Computed values

crystal	system	theory	remark	Hf 4f7/2 core ionization energy (relative to the vacuum level of the surface with no adsorbate, calibrated using one experimental peak) [eV]
hydroxylated monoclinic HfO₂(1̄11) surface (2.3 terminal OH/nm², 2.3 bridging OH/nm²)	surface Hf atom (bonded to 6 O, and to O of the adsorbate; 1.6 Å below the adsorbate-free surface's top heavy atom) beside the adsorbed product of the step O-Hf(NEtMe)3* + H2O → O-Hf(NEtMe)2(OH)* + HNEtMe (earlier: Hf(NEtMe)4 binds at O-H and loses NEtMe as HNEtMe), at a coverage of 0.76/nm²	r2SCAN ΔSCF on r2SCAN+rVV10 geometries	its lab check passed, but had no case like this; its calibration, in a metal, may not carry over; the product may have lower forms; less sure for a transition metal in a compound	21.48